Computed values

According to r²SCAN+U+rVV10, monoclinic TlAg2CrCl8 in P2/m has an electron effective mass at 3° from [101] of 0.36 m0, an electron effective mass along the b axis of 0.52 m0 and an electron effective mass at 6° from [10−1] of 1.5 m0.